Computed values

formula; space group; case; functional; remark; result
Ru4Si3(001) (Pnma) on top of TaN(10-10) (P-62m); -; -; r²SCAN+rVV10; -; "work of separation 3.74 J/m²; shortest distance across 2.08 Å; contact potential -0.09 eV"
orthorhombic Au2PdY; Pmmn; -; r2SCAN meta-GGA; -; "field gradient Vzz (Au) -9.13 ×10²¹ V/m²; field gradient's asymmetry (Au) 0.06; quadrupole coupling size (Au) 121 MHz; highest NQR line (Au) 60.4 MHz"
orthorhombic ordered Ga0.2Al0.8Sb; Imm2; aluminum self-interstitial (Al_i), in the growth that favours it most; r²SCAN+rVV10 with HSE06 band edges; further charges may be stable; "formation energy with Fermi level at valence band top (charge +2) 1.74 eV; formation energy with Fermi level at valence band top (charge +1) 0.86 eV; formation energy with Fermi level at valence band top (charge 0) 2.44 eV"
monoclinic FeCaO2I; C2/m; -; r²SCAN + spin-orbit coupling; -; "magnetic anisotropy constant 0.13 MJ/m³; magnetic anisotropy energy 0.087 meV per magnetic atom"
Nb2O5(111) (C2/c)/SiO2(110) (I-42d) junction; -; -; r²SCAN+rVV10 with HSE06 band edges; this method missed its lab check; conduction offset (film less substrate) -2.74 eV
LiNbO3-type zinc metatitanate; -; titanium self-interstitial (Ti_i); DD-RSH-CAM; -; "transition level above valence band (+4/+3) 3.83 eV; transition level below conduction band (+4/+3) 1.85 eV; transition level above valence band (+3/+2) 4.18 eV"
rhombohedral Tl2HgTe; R-3m; -; r²SCAN+rVV10; -; "field gradient Vzz (Hg) 6.81 ×10²¹ V/m²; field gradient's asymmetry (Hg) 0.02; quadrupole coupling size (Hg) 63.7 MHz; highest NQR line (Hg) 31.9 MHz"
orthorhombic CoV5; Cmmm; -; r²SCAN + spin-orbit coupling; -; orbital moments (spins along b, Co) 0.042 μB
M-yttrium tantalate; -; tungsten substituting for tantalum (W_Ta); r²SCAN with HSE06 band edges; further charges may be stable; "transition level above valence band (+1/0) 4.02 eV; transition level below conduction band (+1/0) 1.70 eV; transition level above valence band (0/-1) 4.72 eV; transition level below conduction band (0/-1) 0.99 eV; transition level above valence band (-1/-3) 5.47 eV; transition level below conduction band (-1/-3) 0.24 eV"
triclinic Fe3Ba2O8; P-1; -; r²SCAN+U; -; "electron mass (at 12° from [110]) 1.6 m_e; electron mass (at 9° from [1−10]) 5.6 m_e; electron mass (at 10° from the normal to the ab plane) 14 m_e"
monoclinic ZnSr2SbP; P21/m; manganese substituting for zinc (Mn_Zn), in the growth that favours it most; r²SCAN+rVV10 with HSE06 band edges; -; formation energy with Fermi level in mid gap 0.74 eV
cubic PdFeBa2O6; Fm-3m; -; r²SCAN+U; -; "magnetisation 0.090 T; spin polarisation at Fermi level -94 %"
Cs2Nd2US6; C2/m; -; r²SCAN+rVV10; -; sizes of spin moments without 4f moments (with spin-orbit coupling, U) 1.77 μB
monoclinic AuPt2Ba2; C2/c; -; r2SCAN meta-GGA; -; "field gradient Vzz (Pt) 34.5 ×10²¹ V/m²; field gradient's asymmetry (Pt) 0.74"
tetragonal Ga2CuIr2CoTi2; P-4m2; -; r²SCAN + spin-orbit coupling; -; "orbital moments (spins along c, Co) 0.036 μB; orbital moments (spins along a, Co) 0.036 μB"
Mg2NbIr2; Cmmm; -; r2SCAN meta-GGA; -; field gradient's asymmetry (Nb) 0.66
cubic IrMgGd4; F-43m; -; r2SCAN meta-GGA; -; "field gradient Vzz (Ir) 25.6 ×10²¹ V/m²; field gradient's asymmetry (Ir) 0.21"
monoclinic BiCaBS4; C2/m; -; r²SCAN+rVV10 and r²SCAN; -; hole polaron mass 1.6 m_e
Ba3YTi2O9; P-3m1; -; r2SCAN meta-GGA; -; "spin wave stiffness 651 meV Å²; exchange stiffness 1.2 pJ/m"
tetragonal Sn3AuP2; I4/mmm; recoil-free γ-ray resonance absorption by gold-197; r2SCAN meta-GGA; -; "quadrupole splitting (Au) -0.81 mm/s; field gradient Vzz (Au) -7.61 ×10²¹ V/m²; field gradient's asymmetry (Au) 0.00"
Sr3Sc2IrO9; P-3m1; -; r2SCAN meta-GGA; -; "field gradient Vzz (Ir) 0.79 ×10²¹ V/m²; field gradient's asymmetry (Ir) 0.76"
monoclinic NiY2P; P21/m; -; r2SCAN meta-GGA; -; volume 20.4 Å³/atom
Na2AgHgF8; P-1; -; r2SCAN meta-GGA; -; "field gradient Vzz (Hg) 20.2 ×10²¹ V/m²; field gradient's asymmetry (Hg) 0.51; quadrupole coupling size (Hg) 189 MHz; highest NQR line (Hg) 98.6 MHz"
tetragonal NaGdRe4O16·4H2O; P-4n2; -; r²SCAN + spin-orbit coupling; -; "magnetic anisotropy constant -0.0014 MJ/m³; magnetic anisotropy energy -0.0040 meV per magnetic atom"
monoclinic OsSr2NaO6; P21/c; recoil-free γ-ray resonance absorption by osmium-189; r2SCAN meta-GGA; -; "quadrupole coupling (Os) 14.01 mm/s; field gradient Vzz (Os) 19.7 ×10²¹ V/m²; field gradient's asymmetry (Os) 0.28"
CoAuS2; R-3m; -; GW (G0W0@r²SCAN); -; computed band gap 0.98 eV
rhombohedral Bi2Ge3S6; R3m; -; r²SCAN + spin-orbit coupling; The undoped crystal's own electrons and holes change the coefficient by 10 μV/K or more up to 10²¹ per cm³ at 300 K, up to 10²¹ at 600 K and up to 10²¹ at 900 K, and the second set's often at heavier doping and lower temperature too. Those values, of which some even have their sign reversed, hang on the overlap, and on giving electrons and holes the same relaxation time. r2SCAN can close a real gap. HSE06 gives these bands no gap; "undoped conductivity over relaxation time (c, 300 K) 8.5 ×10¹⁸ per Ω m s; undoped conductivity over relaxation time (c, 600 K) 8.4 ×10¹⁸ per Ω m s; undoped conductivity over relaxation time (c, 900 K) 8.6 ×10¹⁸ per Ω m s"
RbNbO3; P4mm; W on Nb's site; r²SCAN with HSE06 band edges; further charges may be stable; transition level above valence band (+1/0) 3.05 eV
monoclinic BiTbCl6; C2; -; HSE06 hybrid DFT; 4f levels left out; "computed band gap with spin-orbit coupling 3.90 eV; computed least direct gap with spin-orbit coupling 3.96 eV"
orthorhombic SnCdAg2Se2S2; Fmm2; -; r²SCAN+rVV10; -; "rms displacement at 298 K (S, a) 0.127 Å; rms displacement at 298 K (S, b) 0.178 Å; rms displacement at 298 K (S, c) 0.139 Å"
orthorhombic Al3Au2NiZr2Sc; Amm2; recoil-free γ-ray resonance absorption by gold-197; r2SCAN meta-GGA; -; "quadrupole splitting (Au) 1.33 mm/s; field gradient Vzz (Au) 11.2 ×10²¹ V/m²; field gradient's asymmetry (Au) 0.84"
hexagonal Ba3CoC3N3; P63/m; conduction electrons; HSE06 + spin-orbit coupling; -; "Seebeck coefficient at 600 K (doping 1e+18 per cm³) -597 μV/K; Seebeck coefficient at 600 K (doping 1e+19 per cm³) -400 μV/K; Seebeck coefficient at 600 K (doping 1e+20 per cm³) -214 μV/K; Seebeck coefficient at 600 K (doping 1e+21 per cm³) -82 μV/K"